Computed values

The (112) surface of ThAu2AlSi [P4/nmm] was studied in r2SCAN (remark: on (112), nearest to Au and Th), where its barrier to splitting adsorbed NH3 in r2SCAN equals 1.03 eV, its transition-state energy for splitting NH3 in r2SCAN equals -0.21 eV and its energy of NH3's fragments side by side in r2SCAN equals -0.73 eV.
Within PBEsol, Ba2Sc4Os2SnGe [P4/nmm] is found to have a volume of 24 Å³/atom.
K2Ca5S2 [P-3m1] was studied in r2SCAN+rVV10, where its bulk modulus equals 18 GPa.
Within r2SCAN+U, CuBe3CoO5 [P63mc] is found to have a bulk modulus of 215 GPa.
Within the study of a defect (r2SCAN+rVV10, against HSE06's band edges), a substitutional palladium impurity at the silver site in LiAgCdAl2S5 [C222] is found to have a defect's formation energy in mid-gap, under the growth that favours it of 1.01 eV.
Co2Ga2SnGe [R3m] was studied in PBEsol, where its density equals 7.93 g/cm³, its energy above competing phases equals 119 meV/atom and its states at Fermi level equals 0.67 per eV per atom.
Within r2SCAN+rVV10, NbMo3O11 [P21/c] is found to have a density of 4.19 g/cm³, an energy above competing phases of 20 meV/atom, a cohesive energy of 6.02 eV/atom and a states at Fermi level of 0.16 per eV per atom.
Al3SiCN3 [Cmc21] was studied in r2SCAN, where its density equals 3.25 g/cm³, its energy above competing phases equals 72 meV/atom and its cohesive energy equals 5.90 eV/atom.
RaSi5PN9 [Pmn21] was studied in HSE06, where its calculated least direct gap equals 4.87 eV and its calculated band gap with spin-orbit coupling equals 4.71 eV.
Dy10TiSi9O34 [Cm] was studied in HSE06 (remark: 4f levels left out), where its calculated band gap with spin-orbit coupling equals 3.83 eV.
Co2GeO6 [P42/mnm] was studied in r2SCAN, where its largest atomic moment equals 0.61 μB, its magnetisation equals 0.29 T, its size of the spin polarisation at Fermi level equals 100 % and its lead of parallel spins over the best other order equals 10.3 meV per magnetic atom.
a (112)-oriented ZrSe surface [I41md] was studied in r2SCAN, where its surface energy equals 1.4 J/m2.